Calculations on tetragonal TaInCa2O6 (I4/m, tetragonal) with r2SCAN yield a density ρ of 6.17 g/cm3, an E_compound − E_competing phases of 67 meV per atom and a cohesive energy of 6.07 eV/atom.